Computed values

DFT-r2SCAN predicts that Y2PdSn2 [C2/m, monoclinic] has a Sn 5p PDOS per atom integrated over occupied states of 3.0 and an occupied Sn 5p band centre relative to EF of -2.66 eV.
DFT-r2SCAN gives RuP3 [P-1, triclinic] a Ru 4d PDOS per atom integrated over occupied states of 7.4, a Ru 4d-band center vs. VBM (occupied states) of -2.57 eV, a P 3p PDOS per atom integrated over occupied states of 3.3 and a P 3p-band center vs. VBM (occupied states) of -4.22 eV.
DFT-r2SCAN predicts that HfCo4As2 [P4_2/mnm, tetragonal] has a Hf 5d PDOS per atom integrated over occupied states of 3.3, an occupied Hf 5d band centre relative to EF of -3.16 eV, a Co 3d PDOS per atom integrated over occupied states of 7.8, an occupied Co 3d band centre relative to EF of -2.37 eV, an As 4s PDOS per atom integrated over occupied states of 1.5 and an occupied As 4s band centre relative to EF of -12.93 eV.
DFT-r2SCAN gives La8Nb7O22 [Ccc2, orthorhombic] a La 5d PDOS per atom integrated over occupied states of 1.2, an occupied La 5d band centre relative to EF of -5.47 eV, a La 4f PDOS per atom integrated over occupied states of 0.2, an occupied La 4f band centre relative to EF of -4.64 eV, a Nb 4d PDOS per atom integrated over occupied states of 3.3 and an occupied Nb 4d band centre relative to EF of -4.53 eV.
DFT-r2SCAN predicts that Nb14WGe [Cmmm, orthorhombic] has a Nb 4d PDOS per atom integrated over occupied states of 4.2, an occupied Nb 4d band centre relative to EF of -1.75 eV, a W 5d PDOS per atom integrated over occupied states of 4.9, an occupied W 5d band centre relative to EF of -2.04 eV, a Ge 4s PDOS per atom integrated over occupied states of 1.3 and an occupied Ge 4s band centre relative to EF of -9.42 eV.
DFT-r2SCAN predicts that V12NiGa3 [Pmmm, orthorhombic] has a V 3d PDOS per atom integrated over occupied states of 4.0, an occupied V 3d band centre relative to EF of -1.59 eV, a Ni 3d PDOS per atom integrated over occupied states of 8.7, an occupied Ni 3d band centre relative to EF of -2.70 eV, a Ga 4s PDOS per atom integrated over occupied states of 1.2 and an occupied Ga 4s band centre relative to EF of -7.36 eV.
r2SCAN+rVV10 gives gold(III) bromide [P2_1/c, monoclinic] an Au 5d PDOS per atom integrated over occupied states of 9.2, an Au 5d-band center vs. VBM (occupied states) of -3.85 eV, a Br 4p PDOS per atom integrated over occupied states of 5.2 and a Br 4p-band center vs. VBM (occupied states) of -1.90 eV.
r2SCAN+U predicts that Bi2InCrO6 [P21/c] has a Bi 6s PDOS per atom integrated over occupied states of 1.8, a Bi 6s-band center vs. VBM (occupied states) of -8.82 eV, a Bi 6p PDOS per atom integrated over occupied states of 1.3, a Bi 6p-band center vs. VBM (occupied states) of -4.38 eV, an In 5s PDOS per atom integrated over occupied states of 0.5 and an In 5s-band center vs. VBM (occupied states) of -6.38 eV.
DFT-r2SCAN predicts that NiIr2Ge3 [R-3c, rhombohedral] has a Ge 4p PDOS per atom integrated over occupied states of 2.7 and an occupied Ge 4p band centre relative to EF of -4.11 eV.
DFT-r2SCAN predicts that BiPd2O4 [P-1, triclinic] has an O 2p PDOS per atom integrated over occupied states of 4.9 and an occupied O 2p band centre relative to EF of -4.82 eV.
r2SCAN+U predicts that Ba4Y2Cu6NiO15 [Cm] has a Ni 3d PDOS per atom integrated over occupied states of 8.1, an occupied Ni 3d band centre relative to EF of -3.61 eV, an O 2p PDOS per atom integrated over occupied states of 5.2 and an occupied O 2p band centre relative to EF of -2.55 eV.
r2SCAN+rVV10 predicts that KNbS4 [C2/c, monoclinic] has a K 3p PDOS per atom integrated over occupied states of 6.0, a K 3p-band center vs. VBM (occupied states) of -13.08 eV, a Nb 4d PDOS per atom integrated over occupied states of 3.8, a S 3p PDOS per atom integrated over occupied states of 4.5 and a S 3p-band center vs. VBM (occupied states) of -2.53 eV.